{"formula": "Sr3Ce4O9", "sg": "C2/m", "xc": "HSE", "calculated minimum direct band gap [eV]": 2.17}
{"formula": "LiN3", "sg": "C2/m", "xc": "r²SCAN", "formation energy per atom [eV per atom]": -0.16, "measured": "formation enthalpy = 2.6 kcal/mol, or 0.0282 eV/atom (298 K)"}
{"formula": "VB2", "sg": "No. 12", "xc": "r²SCAN", "mass density [g/cm^3]": 5.09, "E_compound − E_competing phases [meV/atom]": 69, "Fermi-level density of states [per eV per atom]": 0.38, "measured": "VB2 (hexagonal, P6/mmm): density = 5.1 g/cm³ (theoretical density)"}
{"formula": "Mn3Co2As5(10-16) surface", "sg": "No. 194", "xc": "r²SCAN", "WF [eV]": 4.53}
{"formula": "PdCuAl2", "sg": "No. 225", "xc": "r²SCAN", "volume [Å³/atom]": 13.6}
{"formula": "Sc3Nb3Os8Sn2", "sg": "Pm-3m", "case": "(210) surface", "xc": "r2SCAN+rVV10", "surface energy [J/m2]": 3.00}
{"formula": "Zn2Ga2S5", "sg": "No. 4", "xc": "r²SCAN", "mass density [g/cm^3]": 3.82, "E_compound − E_competing phases [meV/atom]": 13, "cohesive energy [eV per atom]": 3.50}
{"formula": "Ir4Ge3Sb6Se3(02-21) surface", "sg": "No. 148", "xc": "r²SCAN", "r2SCAN molecular adsorption energy of H2 [eV]": -0.73}
{"formula": "Ag2PbAl2Sn3S8", "sg": "No. 14", "xc": "r2SCAN+rVV10", "G-modulus [GPa]": 19, "Young's modulus [GPa]": 49}
{"formula": "ZnAl31As31Po", "sg": "No. 160", "xc": "r²SCAN", "Debye sound velocity [km/s]": 3.71, "maximum sound velocity over all directions [km/s]": 6.23, "minimum acoustic velocity v_min over all propagation directions [km/s]": 2.77, "polycrystalline acoustic impedance [MRayl]": 22.6, "κ_min (Cahill, 300 K) [W/mK]": 0.78}
{"formula": "Fe2Ti3O9", "sg": "No. 15", "xc": "r²SCAN", "G-modulus [GPa]": 91, "Young's modulus [GPa]": 239}
{"formula": "YAcO3(110) surface", "sg": "No. 62", "xc": "r²SCAN", "surface energy [J/m2]": 1.34}
{"formula": "B-Nb2O5", "xc": "r²SCAN", "self-trapping energy E_ST of a hole [eV]": 0.43, "self-trapped hole level depth [eV]": 1.44}
{"formula": "Rb4Cu8ScGa11O24", "sg": "P2/m", "xc": "r²SCAN", "volume [Å³/atom]": 11.8}
{"formula": "Gd3O(CO3)3(OH)", "sg": "No. 159", "xc": "HSE", "calculated E_g [eV]": 6.04}
{"formula": "NaLiCaI4", "sg": "No. 10", "xc": "r²SCAN", "total magnetic moment per atom [μB per atom]": 0.00}
{"formula": "Ac2AsS", "sg": "No. 166", "xc": "r²SCAN", "formation energy per atom [eV per atom]": -2.08}
{"formula": "Li3SiS", "sg": "No. 166", "xc": "HSE", "calculated E_g [eV]": 1.35}
{"formula": "NiC2O4", "sg": "P21/c", "case": "neutral Ni vacancy", "xc": "r2SCAN+U", "change in net magnetic moment per vacancy [μB]": 2}
{"formula": "La3SmNi4(0001) surface", "sg": "No. 156", "xc": "r²SCAN", "surface energy [J/m2]": 0.45}
{"formula": "SrLu2Hf4S12", "sg": "C2/m", "xc": "r2SCAN+rVV10", "formation energy per atom [eV per atom]": -2.02}
{"formula": "Ta4N3", "sg": "R-3m", "xc": "r²SCAN", "formation energy per atom [eV per atom]": -1.10}
{"formula": "LiAsTeO6", "sg": "P321", "xc": "r2SCAN+rVV10", "formation energy per atom [eV per atom]": -1.44}
{"formula": "SiTeS", "sg": "P21/c", "xc": "r2SCAN+rVV10", "mass density [g/cm^3]": 3.57, "E_compound − E_competing phases [meV/atom]": 28, "cohesive energy [eV per atom]": 3.86}